Calculated properties

CuAg2Au8 (C2/m) by DFT-r2SCAN -> states at the Fermi level 0.28 per eV per atom
Ca3Cu2 (Cmc21, orthorhombic) by r²SCAN+rVV10 -> reflectance (450 nm) 59 %, reflectance (550 nm) 69 %, reflectance (633 nm) 74 %, reflectance (650 nm) 75 %
Ir3ZnAl2 (P4/mmm, tetragonal) by DFT-r2SCAN -> bulk modulus 245 GPa
Ga2Te2S (Cc, monoclinic) by r²SCAN+rVV10 -> mean Bader basin volume (Ga) 16.3 Å³, mean Bader basin volume (Te) 38.9 Å³, mean Bader basin volume (S) 32.4 Å³